Computed values

Within r2SCAN+rVV10, against HSE06's band edges, the Ga_Mg defect in B3 MgSe is found to have a depth of the defect's deepest level from the nearer band edge of 1.22 eV and a Ga donor ionization energy of 1.22 eV.
Within r2SCAN, against HSE06's band edges, the P_i defect in LaNb3O9 (C2/m) is found to have a depth of the defect's deepest level from the nearer band edge of 1.14 eV.
Interstitial Fe in ZrSe2 (P-3m1) was studied in r2SCAN+rVV10, against HSE06's band edges, where its depth of the defect's deepest level from the nearer band edge equals 0.22 eV.
Within r2SCAN+rVV10, against HSE06's band edges, the H_i defect in KBa2As5 (Cmc21) is found to have a depth of the defect's deepest level from the nearer band edge of 0.25 eV, a depth of the donor charge transition level from the CBM of 0.49 eV, an energy of the defect's acceptor level (E_VBM = 0) of 0.25 eV and a formation energy of interstitial H⁺ with the Fermi level at the valence band maximum of 1.09 eV.
The H_i defect in ordered HgSe0.2S0.8 (P3m1) was studied in a hydrogen-like model (on r2SCAN+rVV10's band mass) (remark: a hydrogen-like estimate), where its depth of the defect's deepest level from the nearer band edge equals 0.01 eV and its depth of the donor charge transition level from the CBM equals 0.01 eV.
The Ge_P defect in Ba3P2 (I-42d) was studied in r2SCAN+rVV10, against HSE06's band edges, where its depth of the defect's deepest level from the nearer band edge equals 0.31 eV and its Ge donor ionization energy equals 0.31 eV.
The Be_i defect in LN-type ZnSnO3 was studied in a hydrogen-like model (on r2SCAN's band mass) (remark: a hydrogen-like estimate), where its depth of the defect's deepest level from the nearer band edge equals 0.05 eV.
Within r2SCAN, against HSE06's band edges, the Cu_i defect in BaTi4O9 (Pmmn) is found to have a depth of the defect's deepest level from the nearer band edge of 1.74 eV.